First-principles data

## α-cristobalite SiO2(101) with 4.9 single silanols per nm², band of the O-H stretch of weakly hydrogen-bonded OH bonded to Si (one mode per cell) at the reacting site after the step O-H* + Hf(MeCp)2Me(OMe) → O-Hf(MeCp)2Me* + MeOH, 1.6 nm² cell
DFT-PBEsol results
remark: such values missed their lab check in r2SCAN+rVV10; the product may have lower forms
harmonic wavenumber: 3555 cm⁻¹